{"compound": "Ta₃MoGe₂C₂", "space_group": "P3m1, No. 156", "method": "MACE-MPA-0 (machine-learned potential)", "elastic modulus C44 [GPa]": 126.8, "Poisson's ratio νH in the Hill approximation": 0.299, "vL (polycrystal) [km s⁻¹]": 5.319, "vt (polycrystal) [km s⁻¹]": 2.849, "θD^el [K]": 394.6}
{"compound": "BaLa₂HfO₆", "space_group": "R3, No. 146", "method": "MACE-MPA-0 (machine-learned potential)", "elastic modulus C44 [GPa]": 34.38, "Poisson's ratio νH in the Hill approximation": 0.335, "vL (polycrystal) [km s⁻¹]": 4.828, "vt (polycrystal) [km s⁻¹]": 2.407, "θD^el [K]": 311.1}
{"compound": "MnIr₇", "space_group": "Fm-3m, No. 225", "method": "PBEsol", "remark": "not the ground state", "elastic modulus C44 [GPa]": 279.8, "highest spin magnetic moment among all atomic sites [μ_B]": 2.392, "Poisson's ratio νH in the Hill approximation": 0.222, "vL (polycrystal) [km s⁻¹]": 5.585, "vt (polycrystal) [km s⁻¹]": 3.340, "θD^el [K]": 459.2}
{"compound": "ScZrP", "space_group": "P4/nmm", "method": "MACE-MPA-0 (machine-learned potential)", "elastic modulus C44 [GPa]": 58.90, "Poisson's ratio νH in the Hill approximation": 0.280, "vL (polycrystal) [km s⁻¹]": 6.095, "vt (polycrystal) [km s⁻¹]": 3.371, "θD^el [K]": 421.9}